Simulation summary

Q: What does r²SCAN-D4/SMD//B3LYP-D4 give for the aqueous cleavage of the Si-N bond of Si(OH)₃-N(SiH₃)₂ (a cluster model of silicon nitride) by H₂O₂ with its O-O bond intact (3 further explicit waters, etchant at 1 mol/L, associative path) (remark: this method missed its lab check; the change with temperature is unreliable; ωB97M-V's Si-N barriers are far below those from measured etch rates)?
A: The log10 of the Eyring rate per bond in s⁻¹ (80 °C, 1 mol/L of etchant) is -1.6.

Q: What does LC-ωPBE-D3(BJ)/SMD//B3LYP-D4 give for the aqueous cleavage of the Si-O bond of Si(OH)3-OH by OH⁻ with N(CH3)4⁺ (3 further explicit waters, etchant at 1 mol/L, its parts already together, associative path) (remark: this method missed its lab check; the change with temperature is unreliable)?
A: The log10 of the Eyring rate per bond in s⁻¹ (80 °C, 1 mol/L of preassociated etchant) is 4.9.